First-principles data

Pd_Ru in a-Ru50Ta50, averaged over the different sites by PBEsol on r2SCAN geometries (remark: not checked against measurements; a learned potential made the glass; only 2 sites gave a value; sites were chosen for an easy hop of the host's atom) => impurity–vacancy binding energy with a neighboring V_Ru (positive values mean attraction) 0.17 eV, energy barrier for hopping into an adjacent Ru vacancy 0.61 eV
Rh on Ru's site in amorphous Ru72B28, mean over sites by PBEsol on r2SCAN geometries (remark: not checked against measurements; a learned potential made the glass; sites were chosen for an easy hop of the host's atom) => impurity–vacancy binding energy with a neighboring V_Ru (positive values mean attraction) 0.09 eV, energy barrier for hopping into an adjacent Ru vacancy 0.57 eV
Al_Ru in a-Ru37Ta37N26, averaged over the different sites by PBEsol on r2SCAN geometries (remark: not checked against measurements; a learned potential made the glass; only 1 site gave a value; sites were chosen for an easy hop of the host's atom) => impurity–vacancy binding energy with a neighboring V_Ru (positive values mean attraction) 0.04 eV, energy barrier for hopping into an adjacent Ru vacancy 1.44 eV, relative activation energy for vacancy hopping vs Ru (barrier difference less binding) -0.65 eV
Na_Ru in a-Ru37Ta37N26, averaged over the different sites by RPBE on r2SCAN geometries (remark: not checked against measurements; a learned potential made the glass; some hops differ from the host atom's; only 2 sites gave a value; sites were chosen for an easy hop of the host's atom) => impurity–vacancy binding energy with a neighboring V_Ru (positive values mean attraction) 0.70 eV
Ir_Ru in a-Ru72B28, averaged over the different sites by PBEsol on r2SCAN geometries (remark: not checked against measurements; a learned potential made the glass; sites were chosen for an easy hop of the host's atom) => impurity–vacancy binding energy with a neighboring V_Ru (positive values mean attraction) 0.08 eV, energy barrier for hopping into an adjacent Ru vacancy 0.76 eV